Calculated properties

trigonal MgAl2 [P-3m1, trigonal], lattice fixed to that of CdAl2 by DFT (LDA) -> lowest optical phonon at the zone centre (negative if imaginary) 119.6 cm⁻¹
rhombohedral Zn2ZrTiO6 [R3, rhombohedral] by SevenNet-0 (machine-learned potential) -> lowest optical phonon at the zone centre (negative if imaginary) 66.76 cm⁻¹
trigonal LiNiO6Br [P312, trigonal], lattice fixed to that of LiNiO6I by DFT-PBE -> lowest optical phonon at the zone centre (negative if imaginary) 75.33 cm⁻¹
rutile hafnium(IV) oxide [P42/mnm, tetragonal] by DFT (LDA) -> lowest optical phonon at the zone centre (negative if imaginary) 97.69 cm⁻¹, mean electronic relative permittivity 4.757, long-wavelength refractive index (mean over directions) 2.181, birefringence (extraordinary less ordinary index) 0.134 [expt.: HfO2 (phase not stated): electronic permittivity = 4 (from refractive index squared), refractive index = 1.95 (infrared)]
trigonal PbGe2S3 [P-3m1, trigonal] by DFT-PBE -> lowest optical phonon at the zone centre (negative if imaginary) -102.5 cm⁻¹
trigonal HgCdSe2 [P3m1, trigonal] by PBEsol+D3(BJ) -> lowest optical phonon at the zone centre (negative if imaginary) 19.69 cm⁻¹
tetragonal YGaAl2N4 [P-42m, tetragonal] by PET-OMAD-S+D3(BJ) (machine-learned potential) -> lowest optical phonon at the zone centre (negative if imaginary) 143.5 cm⁻¹
orthorhombic lutetium chromite, under 6 GPa by DFT-PBEsol (remark: not the ground state) -> lowest optical phonon at the zone centre (negative if imaginary) 77.72 cm⁻¹
cubic PbAsO3 [Fm-3m, cubic], under 2 GPa by MACE-MPA-0 (machine-learned potential) -> lowest optical phonon at the zone centre (negative if imaginary) -155.1 cm⁻¹
orthorhombic SnSiO4 [Cmmm, orthorhombic] by DFT-PBE -> lowest optical phonon at the zone centre (negative if imaginary) 142.2 cm⁻¹
hexagonal Ag6PAs [P-6m2, hexagonal] by PET-OMAD-S (machine-learned potential) -> lowest optical phonon at the zone centre (negative if imaginary) -39.56 cm⁻¹
NbVN2 [Pmm2] by DFT-PBEsol -> lowest optical phonon at the zone centre (negative if imaginary) 263.7 cm⁻¹
trigonal La3C2I [P-3m1, trigonal] by PET-OMAD-S (machine-learned potential) -> lowest optical phonon at the zone centre (negative if imaginary) -85.49 cm⁻¹
CrSi2 [P6422] by DFT-PBEsol -> lowest optical phonon at the zone centre (negative if imaginary) 205.4 cm⁻¹
orthorhombic Fe3MnPt3Ni5 [Pmmm, orthorhombic] by MACE-MPA-0 (machine-learned potential) -> lowest optical phonon at the zone centre (negative if imaginary) 74.86 cm⁻¹
cubic cesium hexabromostannate(IV) by DFT (LDA) -> lowest optical phonon at the zone centre (negative if imaginary) 36.38 cm⁻¹
TeMoO6, 2D sheet, lattice fixed to that of WMoO6 by PET-MAD-S 1.6 (machine-learned potential) -> lowest optical phonon at the zone centre (negative if imaginary) 74.39 cm⁻¹
tetragonal ZrTiN2 [P4/mmm, tetragonal], under 3 GPa by DFT-PBE -> lowest optical phonon at the zone centre (negative if imaginary) 219.7 cm⁻¹
trigonal ScInAl2N4 [P3m1, trigonal] by DFT-PBEsol -> lowest optical phonon at the zone centre (negative if imaginary) 74.71 cm⁻¹, mean electronic relative permittivity 5.966, long-wavelength refractive index (mean over directions) 2.443
NaBiZr2O6 [Pmm2] by SevenNet-l3i5 (machine-learned potential) -> lowest optical phonon at the zone centre (negative if imaginary) -51.69 cm⁻¹
K2PtH6 [Fm-3m] by DFT-PBE -> lowest optical phonon at the zone centre (negative if imaginary) 102.5 cm⁻¹, mean electronic relative permittivity 2.742
monoclinic Mo4S3Se4Te [Cm, monoclinic] by PET-MAD-S 1.6+D3(BJ) (machine-learned potential) -> lowest optical phonon at the zone centre (negative if imaginary) 21.45 cm⁻¹
Sc4YAlN6 [C2/m] by DFT-PBE -> lowest optical phonon at the zone centre (negative if imaginary) -54.86 cm⁻¹
tetragonal CdHgTe2 [P-4m2, tetragonal] by DFT-PBE -> lowest optical phonon at the zone centre (negative if imaginary) 20.72 cm⁻¹